Computed values

reaction Mo((CH3)3CN)(N(CH3)2)2* → Mo((CH3)3CN)(N(CH3)2)* + N(CH3)2* on Mo(110) / optB88-vdW//rev-vdW-DF2 (remark: this method puts whole depositions too far uphill) / reaction energy (each species adsorbed separately) -0.36 eV
step in which adsorbed RuF5 and adsorbed B react to give adsorbed RuF4 and adsorbed BF on Ru(0001) / rev-vdW-DF2 (remark: this method puts whole depositions too far uphill) / reaction energy (each species adsorbed separately) -1.69 eV